| Compound | Space group | Theory | Remark | Result |
|---|---|---|---|---|
| monoclinic CsCeS$_2$F | No. 11 | r2SCAN+rVV10 shifted to the HSE06 gap | - | refractive index at 589 nm (at 8° from a) 2.02; refractive index at 589 nm (nearly perpendicular to the ab plane) 2.28; refractive index at 589 nm (along b) 2.59 |
| orthorhombic TlNiPu$_2$S$_4$ | No. 63 | r2SCAN meta-GGA | - | states at the Fermi level per eV per atom of its element (Tl 6s) 0.002; states at the Fermi level per eV per atom of its element (Tl 6p) 0.032; states at the Fermi level per eV per atom of its element (Ni 3d) 0.90; states at the Fermi level per eV per atom of its element (Pu 6d) 0.11; states at the Fermi level per eV per atom of its element (Pu 5f) 0.61; states at the Fermi level per eV per atom of its element (S 3p) 0.066 |
| BaAg2SnSe3S | P1 | r2SCAN+rVV10 | - | distance to the next valence band 1.74 eV |
| monoclinic CsCuRhBr$_6$ | No. 5 | HSE06 hybrid DFT | - | computed band gap 1.80 eV |
| TaNiP8 | P-31c | r2SCAN meta-GGA | - | interband ε2 (3 eV) 16; interband ε2 (5 eV) 15 |
| triclinic LiMgInMo$_3$O$_{12}$ | No. 2 | r2SCAN meta-GGA | - | elastic constant (C24) 4.6 GPa; elastic constant (C25) -3.2 GPa; elastic constant (C26) 3.2 GPa; elastic constant (C34) 10.9 GPa; elastic constant (C35) -3.9 GPa; elastic constant (C36) 2.6 GPa |
| hexagonal ScPdGa | No. 189 | r2SCAN meta-GGA | metallic, and in good metals electrons carry most of the heat | bulk over shear modulus 3.09; longitudinal sound speed 4.86 km/s; transverse sound speed 2.31 km/s; mean sound speed 2.60 km/s; Debye temperature 300 K; minimum lattice thermal conductivity 0.79 W/(m K) |
| monoclinic C$_5$H$_{12}$ClN | No. 14 | r2SCAN+rVV10 | - | nearest neighbours (C–H) 1.08 Å; nearest neighbours (C–N) 1.28 Å; nearest neighbours (H–Cl) 2.46 Å |
| orthorhombic HfPtGa$_2$ | No. 63 | r2SCAN meta-GGA | - | electrons per atom (filled shells, Ga 4p) 2.4; band centre from the Fermi level (filled shells, Ga 4p) -4.40 eV |
| tetragonal BaSn$_2$Ge$_2$ | No. 139 | r2SCAN meta-GGA | - | electrons per atom (filled shells, Ge 4s) 1.6; band centre from the Fermi level (filled shells, Ge 4s) -8.09 eV; electrons per atom (filled shells, Ge 4p) 2.8; band centre from the Fermi level (filled shells, Ge 4p) -3.40 eV |
| monoclinic CsKFeCl$_4$ | No. 4 | r2SCAN+U+rVV10 | - | volume 29.8 Å³ per atom |
| tetragonal TiTaMnRu | No. 99 | r2SCAN meta-GGA | - | mean Bader basin volume (Ti) 9.5 Å³; mean Bader basin volume (Ta) 13.9 Å³; mean Bader basin volume (Mn) 14.8 Å³; mean Bader basin volume (Ru) 19.0 Å³ |
| CuSnAs2 | Pmn21 | r2SCAN meta-GGA | - | reflectance (450 nm) 37 %; reflectance (550 nm) 37 %; reflectance (633 nm) 40 %; reflectance (650 nm) 41 % |
| In2SbAs | P-4m2 | r2SCAN+rVV10 | - | reflectance (450 nm) 37 %; reflectance (550 nm) 38 %; reflectance (633 nm) 40 %; reflectance (650 nm) 40 % |
| tetragonal HfMn$_4$Ni$_{15}$ | No. 123 | r2SCAN meta-GGA | - | field gradient Vzz (Hf) -0.08 ×10²¹ V/m²; field gradient's asymmetry (Hf) 0.00; quadrupole coupling size (Hf) 6.31 MHz; highest NQR line (Hf) 1.35 MHz |
| rhombohedral La$_8$P$_3$OTe$_4$ | No. 166 | r2SCAN+rVV10 | - | formation energy -1.98 eV per atom |
| triclinic C$_9$H$_8$CuN$_4$O$_3$ | No. 2 | r2SCAN+rVV10 | - | elastic constant (C45) -3.0 GPa; elastic constant (C46) -0.7 GPa; elastic constant (C56) 2.8 GPa |
| hexagonal Ni$_3$Pt | No. 194 | r2SCAN meta-GGA | - | electrons per atom (filled shells, Ni 3d) 8.8; band centre from the Fermi level (filled shells, Ni 3d) -2.22 eV; electrons per atom (filled shells, Pt 5d) 9.1; band centre from the Fermi level (filled shells, Pt 5d) -3.93 eV |
| Ni2GaSe2S | Cc | r2SCAN meta-GGA | - | formation energy -0.47 eV per atom |
| Na2GeO3 | Cmc21 | r2SCAN meta-GGA | - | bulk over shear modulus 2.02; longitudinal sound speed 5.49 km/s; transverse sound speed 3.00 km/s; mean sound speed 3.34 km/s; Debye temperature 416 K; minimum lattice thermal conductivity 1.1 W/(m K) |
| triclinic NaTbSi$_2$O$_6$ | No. 2 | r2SCAN meta-GGA | - | nearest neighbours (Si–O) 1.59 Å; nearest neighbours (Tb–O) 2.22 Å; nearest neighbours (Na–O) 2.28 Å |
| tetragonal Ti$_3$PtGa$_2$ | No. 123 | r2SCAN meta-GGA | - | nearest neighbours (Ti–Pt) 2.77 Å; nearest neighbours (Ti–Ga) 2.80 Å |
| MgPt2In3 | Pmc21 | r2SCAN meta-GGA | - | plasma frequency 4.06 eV; rms Fermi velocity 7.11 ×10⁵ m/s; resistivity times mean free path 22.5 ×10⁻¹⁶ Ω m²; lowest plasma frequency 3.00 eV; highest plasma frequency 5.12 eV; resistivity times mean free path along best axis 15.1 ×10⁻¹⁶ Ω m² |
| orthorhombic LaPdCu$_2$Ga$_2$ | No. 65 | r2SCAN meta-GGA | - | quadrupole coupling size (Pd) 99.5 MHz; highest NQR line (Pd) 27.3 MHz; field gradient Vzz (Cu) -0.89 ×10²¹ V/m²; field gradient's asymmetry (Cu) 0.66; quadrupole coupling size (Cu) 4.75 MHz; highest NQR line (Cu) 2.54 MHz |
| tetragonal Pd$_9$PtGa$_2$ | No. 123 | r2SCAN meta-GGA | - | mean interband ε2 from 800 to 2500 nm 66 |
| tetragonal SrCo$_2$GeAs | No. 107 | r2SCAN meta-GGA | - | plasma frequency 3.01 eV; rms Fermi velocity 3.76 ×10⁵ m/s; resistivity times mean free path 21.7 ×10⁻¹⁶ Ω m²; lowest plasma frequency 2.98 eV; highest plasma frequency 3.02 eV; resistivity times mean free path along best axis 21.1 ×10⁻¹⁶ Ω m² |
| Cs2AgGaF6 | Fm-3m | r2SCAN meta-GGA | - | mean Bader charge (Cs) 0.92 e; mean Bader charge (Ag) 0.81 e; mean Bader charge (Ga) 2.18 e; mean Bader charge (F) -0.80 e |
| orthorhombic Y$_3$NiB$_7$ | No. 63 | r2SCAN meta-GGA | - | mean interband ε2 from 800 to 2500 nm 26 |
| hexagonal Cr$_4$ZnC$_2$As | No. 187 | r2SCAN meta-GGA | - | shear modulus 76.4 GPa; Young's modulus 192 GPa; Poisson ratio 0.26; density 6.42 g/cm³; hydrostatic bulk modulus 132 GPa; universal anisotropy index 0.07 |
| orthorhombic PbSbO$_2$Br | No. 63 | r2SCAN meta-GGA | - | formation energy -1.35 eV per atom |
| tetragonal Y$_5$Ir$_2$Bi | No. 140 | r2SCAN meta-GGA | - | site moments (Ir) 0.04 μB |
| orthorhombic Gd$_2$IrO$_6$ | No. 19 | r2SCAN meta-GGA | - | net magnetic moment 0.00 μB per atom |